Within DFT-r2SCAN, the metal atom (of those within 4 Å) whose 1s level changes most at interstitial H (charge +1) in amorphous In-Ga oxide (In:Ga = 1:5) (remark: such values missed their lab check, which had only other elements; a learned potential made the glass; some sites include a lasting rearrangement of the glass) is found to have a mean absolute nuclear quadrupole coupling constant C_Q of indium-115 across 8 sites where that atom is indium of 247 MHz, a smallest absolute ¹¹⁵In quadrupole coupling constant C_Q among 8 sites where the atom is In of 188 MHz, a maximum magnitude of the ¹¹⁵In quadrupolar coupling constant C_Q over 8 In sites of 357 MHz, a standard deviation (1σ) of the magnitude of the ¹¹⁵In quadrupolar coupling constant C_Q over 8 In sites of 55 MHz, a mean absolute ¹¹⁵In NQCC (C_Q) for the 3 sites with 5 O in the first coordination shell of 225 MHz and a mean absolute ¹¹⁵In NQCC (C_Q) for the 5 sites with 6 O in the first coordination shell of 260 MHz. Within DFT-r2SCAN, a metal with a share of the trapped electrons at interstitial H (charge -1; with two electrons trapped on metals) in amorphous ternary oxide containing indium and gallium in a mole ratio of 1 to 1 (remark: such values missed their lab check, which had only other elements; a learned potential made the glass; some sites may ionize in a larger cell; some sites aren't minima in HSE06; most sites include a lasting rearrangement of the glass; most sites are probably less stable than at charge +1) is found to have a mean absolute ¹¹⁵In NQCC (C_Q) for the 11 sites with 5 O in the first coordination shell of 267 MHz. A metal with a share of the trapped electrons at an O vacancy holding one H (charge -1; with two electrons trapped on metals) in a-InGaZnO (In:Ga:Zn = 3:1:1) was studied in HSE06 on r²SCAN geometries (remark: such values missed their lab check, which had only other elements; a learned potential made the glass; most sites may ionize in a larger cell; some sites include a lasting rearrangement of the glass; most sites are probably less stable than at charge +1), where its mean absolute nuclear quadrupole coupling constant C_Q of indium-115 across 33 sites where that atom is indium equals 286 MHz, its smallest absolute ¹¹⁵In quadrupole coupling constant C_Q among 33 sites where the atom is In equals 63 MHz, its maximum magnitude of the ¹¹⁵In quadrupolar coupling constant C_Q over 33 In sites equals 539 MHz, its standard deviation (1σ) of the magnitude of the ¹¹⁵In quadrupolar coupling constant C_Q over 33 In sites equals 93 MHz, its mean absolute ¹¹⁵In NQCC (C_Q) for the 7 sites with 3 O in the first coordination shell equals 302 MHz and its mean absolute ¹¹⁵In NQCC (C_Q) for the 21 sites with 4 O in the first coordination shell equals 291 MHz. A metal with a share of the trapped electrons at an O vacancy holding one H (charge -1; with two electrons trapped on metals) in a-InGaZnO (In:Ga:Zn = 4:1:1) was studied in HSE06 on r²SCAN geometries (remark: such values missed their lab check, which had only other elements; a learned potential made the glass; most sites may ionize in a larger cell; some sites aren't minima in HSE06; some sites include a lasting rearrangement of the glass; most sites are probably less stable than at charge +1), where its mean absolute nuclear quadrupole coupling constant C_Q of indium-115 across 33 sites where that atom is indium equals 254 MHz, its smallest absolute ¹¹⁵In quadrupole coupling constant C_Q among 33 sites where the atom is In equals 117 MHz, its maximum magnitude of the ¹¹⁵In quadrupolar coupling constant C_Q over 33 In sites equals 430 MHz, its standard deviation (1σ) of the magnitude of the ¹¹⁵In quadrupolar coupling constant C_Q over 33 In sites equals 70 MHz, its mean absolute ¹¹⁵In NQCC (C_Q) for the 5 sites with 3 O in the first coordination shell equals 270 MHz and its mean absolute ¹¹⁵In NQCC (C_Q) for the 18 sites with 4 O in the first coordination shell equals 266 MHz.